Calculated properties

DFT-PBE gives Ir (ε_biax = +1.5% in the (001) plane) a (ρλ)_ab of 3.670 10⁻¹⁶ Ω m², an out-of-plane (c-axis) ρλ product of 3.917 10⁻¹⁶ Ω m², an E_strained − E_unstrained of 11.69 meV atom⁻¹ and an average in-plane normal stress (+ tensile, − compressive) of 8.002 GPa.